{"formula": "adsorbate-free Si(001)-(2×1)", "case": "reaction C2H2(g) → C2H2* (addition to dangling bonds; one C atom bonds to each site) at the two atoms of one dimer (bare Si and bare Si), slab model with a 2.36 nm² lateral cell", "xc": "r2SCAN+rVV10", "remark": "not checked against measurements; one of the step's bonds has already formed", "adsorption energy of the reactant before it reacts (negative values mean binding) [eV]": -0.73}
{"formula": "α-quartz SiO2(0001) with 9.7 geminal silanols per nm²", "case": "etch step (*O)SiF3 + H2O(g) → *OH + SiF3(OH)(g) (H2O breaking the last Si-O back bond; once the site has reacted with 1 HF), 1.44 nm² cell", "xc": "r2SCAN+rVV10", "remark": "not checked against measurements", "ΔE_ads before reaction (negative if bound) [eV]": -0.51, "net reaction energy including product desorption, relative to the separated reactants [eV]": 0.20, "minimum ΔE_rxn over the sites sampled (separated reactants → separated products) [eV]": 0.15, "reaction energy before product desorption, relative to the separated reactants [eV]": -0.38, "product desorption energy [eV]": 0.58}